crystal & space group & theory & remark & hole eff. mass (directional harmonic avg.) [mₑ] \\
\hline
orthorhombic Na4Ag2SbBi & Amm2 & LDA & - & 0.319 \\
cubic CaMg3F8 & Pm-3m & rSCAN & - & 1.893 \\
NaAgGaAlO4 & I-4 & LDA & doubtful & 2.314 \\
orthorhombic Li3BrI2 & Imm2 & r2SCAN & doubtful & 1.225 \\